Calculated properties

When W2CoB2 in Immm is calculated with LAK (remark: not checked against measurements), the ballistic conductance per area (across the (111) plane) is 0.740 ×10¹⁵ S/m² and the ballistic conductance per area (mean over all planes) is 0.722 ×10¹⁵ S/m². When cubic Lu4PdGa12 in Im-3m, #229 (geometry optimized at the r²SCAN level) is calculated with DFT-HSE06, the ballistic conductance per area (across the (001) plane) is 0.251 ×10¹⁵ S/m², the ballistic conductance per area (across the (110) plane) is 0.252 ×10¹⁵ S/m² and the ballistic conductance per area (across the (111) plane) is 0.258 ×10¹⁵ S/m². When bcc magnesium metal (geometry optimized at the r²SCAN level) is calculated with DFT-PBEsol (remark: the lattice has imaginary phonons at 295 K in one or more functionals), the ballistic conductance per area (across the (001) plane) is 0.874 ×10¹⁵ S/m², the ballistic conductance per area (across the (110) plane) is 0.892 ×10¹⁵ S/m² and the ballistic conductance per area (across the (111) plane) is 0.901 ×10¹⁵ S/m². When L12 ScIr3 in Pm-3m, #221 is calculated with DFT-r2SCAN (remark: not checked against measurements), the ballistic conductance per area (across the (001) plane) is 1.19 ×10¹⁵ S/m², the ballistic conductance per area (across the (110) plane) is 1.19 ×10¹⁵ S/m², the ballistic conductance per area (across the (111) plane) is 1.18 ×10¹⁵ S/m² and the ballistic conductance per area (mean over all planes) is 1.19 ×10¹⁵ S/m². When orthorhombic hafnium diphosphide in Pnma, #62 (DFT-r2SCAN optimised structure, b0 < a0 < c0) is calculated with DFT-PBEsol, the ballistic conductance per area (across the (001) plane) is 0.0810 ×10¹⁵ S/m², the ballistic conductance per area (across the (100) plane) is 0.155 ×10¹⁵ S/m², the ballistic conductance per area (across the (010) plane) is 0.114 ×10¹⁵ S/m², the ballistic conductance per area (across the (110) plane) is 0.127 ×10¹⁵ S/m², the ballistic conductance per area (across the (101) plane) is 0.138 ×10¹⁵ S/m² and the ballistic conductance per area (across the (011) plane) is 0.112 ×10¹⁵ S/m². When hexagonal HfRhGe in P-62m, #189 (geometry optimized at the r²SCAN level) is calculated with DFT-PBEsol, the ballistic conductance per area (across the (0001) plane) is 0.462 ×10¹⁵ S/m², the ballistic conductance per area (across the (10-10) plane) is 0.353 ×10¹⁵ S/m², the ballistic conductance per area (across the (11-20) plane) is 0.360 ×10¹⁵ S/m² and the ballistic conductance per area (across the (10-11) plane) is 0.467 ×10¹⁵ S/m². We ran r²SCAN + SOC on hexagonal Nb3Se4 in P6_3/m, #176 (geometry optimized at the r²SCAN level) and found that its ballistic conductance per area (across the (0001) plane) is 0.296 ×10¹⁵ S/m², its ballistic conductance per area (across the (10-10) plane) is 0.0509 ×10¹⁵ S/m², its ballistic conductance per area (across the (11-20) plane) is 0.0502 ×10¹⁵ S/m² and its ballistic conductance per area (across the (10-11) plane) is 0.275 ×10¹⁵ S/m². We ran r²SCAN + SOC on orthorhombic Ba7Al4Ge9 in Fmm2, #42 (relaxed using the r2SCAN functional, c the shortest axis and b the longest) and found that its ballistic conductance per area (across the (111) plane) is 0.144 ×10¹⁵ S/m². We ran DFT-PBEsol on orthorhombic IrCuAl2 in Cmme, #67 (r²SCAN meta-GGA geometry, axes labelled b, c, a from longest to shortest) and found that its ballistic conductance per area (across the (111) plane) is 0.114 ×10¹⁵ S/m². We ran DFT-HSE06 on tetragonal Zr2Cu (geometry optimized at the r²SCAN level) (remark: the lattice has imaginary phonons at 295 K in one or more functionals) and found that its ballistic conductance per area (across the (001) plane) is 0.310 ×10¹⁵ S/m², its ballistic conductance per area (across the (100) plane) is 0.490 ×10¹⁵ S/m², its ballistic conductance per area (across the (110) plane) is 0.472 ×10¹⁵ S/m², its ballistic conductance per area (across the (101) plane) is 0.480 ×10¹⁵ S/m² and its ballistic conductance per area (across the (111) plane) is 0.471 ×10¹⁵ S/m². When rhombohedral ZrCo3B2 in R-3m, #166 (geometry optimized at the r²SCAN level) is calculated with DFT-r2SCAN, the ballistic conductance per area (across the (0001) plane) is 0.629 ×10¹⁵ S/m², the ballistic conductance per area (across the (10-10) plane) is 0.296 ×10¹⁵ S/m², the ballistic conductance per area (across the (11-20) plane) is 0.295 ×10¹⁵ S/m² and the ballistic conductance per area (across the (10-11) plane) is 0.477 ×10¹⁵ S/m². When cubic copper diselenide in Pa-3, #205 (geometry optimized at the r²SCAN level) is calculated with DFT-HSE06, the ballistic conductance per area (across the (001) plane) is 0.468 ×10¹⁵ S/m², the ballistic conductance per area (across the (110) plane) is 0.487 ×10¹⁵ S/m² and the ballistic conductance per area (across the (111) plane) is 0.511 ×10¹⁵ S/m². We ran DFT-PBEsol on tetragonal SrCd2Ga2 in I4/mmm, #139 (geometry optimized at the r²SCAN level) and found that its ballistic conductance per area (across the (001) plane) is 0.608 ×10¹⁵ S/m², its ballistic conductance per area (across the (100) plane) is 0.455 ×10¹⁵ S/m², its ballistic conductance per area (across the (110) plane) is 0.463 ×10¹⁵ S/m², its ballistic conductance per area (across the (101) plane) is 0.489 ×10¹⁵ S/m² and its ballistic conductance per area (across the (111) plane) is 0.476 ×10¹⁵ S/m². When bcc molybdenum (geometry optimized at the r²SCAN level) is calculated with DFT-HSE06, the ballistic conductance per area (across the (001) plane) is 1.15 ×10¹⁵ S/m², the ballistic conductance per area (across the (110) plane) is 1.06 ×10¹⁵ S/m² and the ballistic conductance per area (across the (111) plane) is 1.11 ×10¹⁵ S/m². When α-ThSi2-type lanthanum disilicide is calculated with TASK (remark: not checked against measurements), the ballistic conductance per area (across the (001) plane) is 0.464 ×10¹⁵ S/m², the ballistic conductance per area (across the (100) plane) is 0.507 ×10¹⁵ S/m², the ballistic conductance per area (across the (110) plane) is 0.510 ×10¹⁵ S/m², the ballistic conductance per area (across the (101) plane) is 0.496 ×10¹⁵ S/m², the ballistic conductance per area (across the (111) plane) is 0.509 ×10¹⁵ S/m² and the ballistic conductance per area (mean over all planes) is 0.496 ×10¹⁵ S/m². When CsCl-type RhBe is calculated with DFT-HSE06 (remark: not checked against measurements), the ballistic conductance per area (across the (001) plane) is 1.19 ×10¹⁵ S/m², the ballistic conductance per area (across the (110) plane) is 1.20 ×10¹⁵ S/m², the ballistic conductance per area (across the (111) plane) is 1.21 ×10¹⁵ S/m² and the ballistic conductance per area (mean over all planes) is 1.20 ×10¹⁵ S/m².